First-principles data

PBEsol run on supported cluster of 4 platinum atoms on bare β-Mo2N(001), lowest-energy structure found, unreacted with the surface (remark: the same calculation in r2SCAN+rVV10 missed its lab check; a much lower form may have been missed; rests on an intact structure that is metastable against reacting with the surface) finished: E_detach (one atom to an isolated adatom) = 0.10 eV, energy required to break up into separate 2- and 2-atom clusters on the surface = 2.62 eV
PBEsol run on a 6-atom Ag cluster on monolayer WSe2, lowest form found, unreacted with the surface (remark: the same calculation in r2SCAN+rVV10 missed its lab check; the program warned about an electronic state) finished: E_detach (one atom to an isolated adatom) = 2.10 eV
RPBE run on W_5 on TiN(111):NH, with NH in all sites of the next N layer, lowest-energy structure found, unreacted with the surface (remark: the same calculation in r2SCAN+rVV10 missed its lab check; a larger cell may hold a lower, longer shape; rests on an intact structure that is metastable against reacting with the surface; an idealized termination) finished: E_detach (one atom to an isolated adatom) = 0.71 eV
r²SCAN+rVV10 run on cluster of 6 Bi atoms on Si(111) terminated by a single H on each top Si atom, lowest-energy structure found, unreacted with the surface (remark: this method missed its lab check; rests on an intact structure that is metastable against reacting with the surface; the program warned about an electronic state) finished: E_detach (one atom to an isolated adatom) = 2.31 eV
rev-vdW-DF2 run on Fe_6 cluster supported on a MoS2 monolayer, lowest-energy structure found, unreacted with the surface (remark: the same calculation in r2SCAN+rVV10 missed its lab check; rests on an intact structure that is metastable against reacting with the surface) finished: E_detach (one atom to an isolated adatom) = 1.50 eV, energy required to break up into separate 4- and 2-atom clusters on the surface = 2.10 eV, energy required to break up into separate 3- and 3-atom clusters on the surface = 2.87 eV
PBEsol run on Sb ad-cluster of 5 atoms on Ru(0001), lowest-energy structure found, unreacted with the surface (remark: the same calculation in r2SCAN+rVV10 missed its lab check; a larger cell may hold a lower, longer shape) finished: E_detach (one atom to an isolated adatom) = -0.03 eV
rev-vdW-DF2 run on a 3-atom Au cluster on α-cristobalite SiO2(101) with 4.9 single silanols per nm², lowest form found, unreacted with the surface (remark: the same calculation in r2SCAN+rVV10 missed its lab check; may include a change of the surface itself) finished: E_detach (one atom to an isolated adatom) = 0.99 eV
rev-vdW-DF2 run on Sn_5 on α-Al2O3(0001) with 15.3 μ-OH per nm² (hydroxylated surface), lowest-energy structure found, unreacted with the surface (remark: the same calculation in r2SCAN+rVV10 missed its lab check; may include a change of the surface itself) finished: E_detach (one atom to an isolated adatom) = 1.58 eV